Formula  System  Method  Remark  Result
CH* on Mo(321)  1.11 nm² cell  optB88-vdW//rev-vdW-DF2  the surface itself rearranges  mean formation energy per adsorbate (9.0 per nm², against CH4(g) and H2(g)) 0.50 eV; mean formation energy per adsorbate (10.8 per nm², against CH4(g) and H2(g)) 0.52 eV; mean formation energy per adsorbate (12.6 per nm², against CH4(g) and H2(g)) 0.81 eV
fluorine adatom layer on the silicon-terminated Mo3Si(110) surface  1.35 nm² cell  r2SCAN+rVV10//rev-vdW-DF2  not checked against measurements; the surface itself rearranges  mean formation energy per adsorbate (8.9 per nm², against F2(g)) -3.91 eV; mean formation energy per adsorbate (11.8 per nm², against F2(g)) -3.89 eV; mean formation energy per adsorbate (14.8 per nm², against F2(g)) -3.85 eV
adlayer of Cp on Si-terminated ZrSi2(021) (axes c < a < b)  1.53 nm² cell  r2SCAN+rVV10//rev-vdW-DF2  not checked against measurements  mean formation energy per adsorbate (4.6 per nm², against CH4(g) and H2(g)) 6.39 eV; mean formation energy per adsorbate (5.2 per nm², against CH4(g) and H2(g)) 6.60 eV
an adlayer of acac on Ni/Si-terminated NiSi(111)  1.16 nm² cell, acac: acetylacetonate  r2SCAN+rVV10//rev-vdW-DF2  not checked against measurements; a wider cell binds a lone adsorbate more strongly  mean formation energy per adsorbate (0.9 per nm², against CH4(g), H2O(g) and H2(g)) 3.64 eV
N/RhSi(011) with Si termination (MnP-type, b < a < c setting)  1.58 nm² cell  RPBE//rev-vdW-DF2  not checked against measurements; the surface itself rearranges; at best metastable in rev-vdW-DF2; lies above a mixture of thinner and denser layers in rev-vdW-DF2  mean formation energy per adsorbate (7.6 per nm², against N2(g)) 0.96 eV
oxygen adatom layer on the silicon-terminated NiSi2(111) surface  1.15 nm² cell  rev-vdW-DF2  not checked against measurements; the surface itself rearranges; at best metastable in rev-vdW-DF2; may be far too high, as forms that rebuild the surface were set aside  mean formation energy per adsorbate (11.3 per nm², against O2(g)) -3.05 eV; mean formation energy per adsorbate (13.0 per nm², against O2(g)) -2.60 eV
an adlayer of atomic B on Ni(111)  0.85 nm² cell  rev-vdW-DF2  not checked against measurements; the surface itself rearranges; at best metastable in rev-vdW-DF2; may be far too high, as forms that rebuild the surface were set aside; the thin slab's top layer has slid  mean formation energy per adsorbate (11.8 per nm², against BH3(g) and H2(g)) -1.35 eV; mean formation energy per adsorbate (14.2 per nm², against BH3(g) and H2(g)) -1.28 eV
atomic iodine overlayer on the tungsten (110) surface  1.14 nm² cell  optB88-vdW//rev-vdW-DF2  -  mean formation energy per adsorbate (6.1 per nm², against I2(g)) -2.26 eV; mean formation energy per adsorbate (7.0 per nm², against I2(g)) -2.16 eV; mean formation energy per adsorbate (7.9 per nm², against I2(g)) -1.93 eV
CH3C* on Ru(10-15)  1.35 nm² cell  rev-vdW-DF2  -  mean formation energy per adsorbate (10.3 per nm², against CH4(g) and H2(g)) 1.44 eV; mean formation energy per adsorbate (11.1 per nm², against CH4(g) and H2(g)) 1.60 eV; mean formation energy per adsorbate (11.8 per nm², against CH4(g) and H2(g)) 1.77 eV
layer of N adatoms on the Si-terminated (111) surface of C54-phase TiSi2  1.36 nm² cell  rev-vdW-DF2  not checked against measurements; the surface itself rearranges; at best metastable in rev-vdW-DF2; lies above a mixture of thinner and denser layers in rev-vdW-DF2  mean formation energy per adsorbate (11.0 per nm², against N2(g)) -1.16 eV
OH adlayer on the Mo/N-terminated β-Mo2N(001) surface  1.08 nm² cell  optB88-vdW//rev-vdW-DF2  not checked against measurements  mean formation energy per adsorbate (0.9 per nm², against H2O(g) and H2(g)) -1.07 eV; mean formation energy per adsorbate (3.7 per nm², against H2O(g) and H2(g)) -1.28 eV; mean formation energy per adsorbate (5.6 per nm², against H2O(g) and H2(g)) -1.26 eV; mean formation energy per adsorbate (7.4 per nm², against H2O(g) and H2(g)) -1.24 eV; mean formation energy per adsorbate (9.3 per nm², against H2O(g) and H2(g)) -1.23 eV; mean formation energy per adsorbate (11.1 per nm², against H2O(g) and H2(g)) -1.18 eV
SiCl adlayer on the Si-terminated (10-11) surface of hexagonal MoSi2  1.07 nm² cell  rev-vdW-DF2  not checked against measurements  mean formation energy per adsorbate (8.4 per nm², against SiH4(g), HCl(g) and H2(g)) -1.30 eV; mean formation energy per adsorbate (9.4 per nm², against SiH4(g), HCl(g) and H2(g)) -1.15 eV; mean formation energy per adsorbate (10.3 per nm², against SiH4(g), HCl(g) and H2(g)) -1.01 eV
adlayer of atomic H on Al/Cu-terminated θ-CuAl2(101)  1.41 nm² cell  rev-vdW-DF2  not checked against measurements  mean formation energy per adsorbate (0.7 per nm², against H2(g)) -0.25 eV; mean formation energy per adsorbate (4.3 per nm², against H2(g)) -0.26 eV; mean formation energy per adsorbate (6.4 per nm², against H2(g)) -0.17 eV; mean formation energy per adsorbate (21.3 per nm², against H2(g)) 0.00 eV
an adlayer of NH on Si-terminated CoSi2(111)  1.12 nm² cell  RPBE//rev-vdW-DF2  not checked against measurements; the surface itself rearranges; lies above a mixture of thinner and denser layers in rev-vdW-DF2  mean formation energy per adsorbate (5.4 per nm², against NH3(g) and H2(g)) 0.45 eV; mean formation energy per adsorbate (8.1 per nm², against NH3(g) and H2(g)) 0.43 eV; mean formation energy per adsorbate (14.3 per nm², against NH3(g) and H2(g)) 0.67 eV
an adlayer of N(CH3)2 on Al-terminated γ-TiAl(110)  1.37 nm² cell  rev-vdW-DF2  not checked against measurements  mean formation energy per adsorbate (0.7 per nm², against CH4(g), NH3(g) and H2(g)) 0.91 eV; mean formation energy per adsorbate (1.5 per nm², against CH4(g), NH3(g) and H2(g)) 0.93 eV; mean formation energy per adsorbate (2.2 per nm², against CH4(g), NH3(g) and H2(g)) 0.99 eV; mean formation energy per adsorbate (2.9 per nm², against CH4(g), NH3(g) and H2(g)) 1.03 eV; mean formation energy per adsorbate (3.7 per nm², against CH4(g), NH3(g) and H2(g)) 1.11 eV; mean formation energy per adsorbate (4.4 per nm², against CH4(g), NH3(g) and H2(g)) 1.19 eV
an adlayer of CH3O on Hf/N-terminated HfN(100)  1.03 nm² cell  r2SCAN+rVV10//rev-vdW-DF2  not checked against measurements; the surface itself rearranges; the program warned about an electronic state; may be far too high, as forms that rebuild the surface were set aside  mean formation energy per adsorbate (12.7 per nm², against CH4(g), H2O(g) and H2(g)) -0.05 eV